hybrid DFT (HSE06) predicts that Zn4TeS3 (space group I-42m, no. 121) has a computed smallest direct band-gap energy E_g,dir of 2.74 eV.
DFT (r2SCAN) gives BaSi3P2Se4 (space group C2, no. 5) a computed smallest direct band-gap energy E_g,dir of 2.32 eV.
hybrid DFT (HSE06) predicts that KLiLu2Te4 (space group R-3m, no. 166) has a computed smallest direct band-gap energy E_g,dir of 3.01 eV.
hybrid DFT (HSE06) gives GaAlTe2 (space group P6_3mc, no. 186) a computed smallest direct band-gap energy E_g,dir of 1.95 eV.